Simulation summary

evGW0@r2SCAN run on MgZn4SSe4 (I-4m2) finished: calculated smallest valence-to-conduction band gap at the same k-point = 2.981 eV